DFT results

crystal, system, functional, remark, length of the In–C bond [Å], minimum adsorbate–substrate bond length d(In–O) [Å], In-O bond length to surface (max) [Å], height h above the top non-H atom of the adsorbate-free slab [Å]
silanol-terminated α-quartz SiO₂(0001) slab (geminal SiOH: 9.7 nm⁻²), "In atom (in C2H6In; bonded to 2 C, and to 2 O of the surface) of the adsorbed product of the step O-H* + InMe3 → O-InMe2* + CH4, coverage 0.70 per nm²", r2SCAN+rVV10, the product may have lower forms, 2.14, 2.12, 2.37, 1.4